Simulation summary

| formula | case | method | remark | result |
|---|---|---|---|---|
| H-covered diamond(110) | neutral P atom on C's site, 1.07 nm² cell | r2SCAN+rVV10 | this method missed its lab check; a carrier lies partly on the slab's underside; its electronic state is in doubt | E_seg (atomic layer 5 → 1, negative = favorable) -1.82 eV; segregation energy from the fifth to the second atomic layer (negative if favourable) -0.52 eV; energy change on moving the solute from the fifth to the third atomic layer (negative if favourable) -0.14 eV; segregation energy E(L4) − E(L5) -0.03 eV; segregation energy from the fifth atomic layer to the top atomic layer, with that site's H gone to the gas as ½ H2 (negative if favourable) -3.19 eV |
| (2×2) reconstruction of clean GaAs(111)A | neutral Ge atom on Ga's site, 1.66 nm² cell | rev-vdW-DF2//r2SCAN+rVV10 | r2SCAN+rVV10 missed its lab check | E_seg (atomic layer 5 → 1, negative = favorable) -0.35 eV; energy change on moving the solute from the fifth to the third atomic layer (negative if favourable) -0.16 eV |